Simulation summary

WReSe4 in P-6m2 by DFT (PBE) => net magnetic moment 0.08 μB/atom
CrOBr, 2D sheet, +3% in-plane biaxial strain by r2SCAN meta-GGA => net magnetic moment 1.00 μB/atom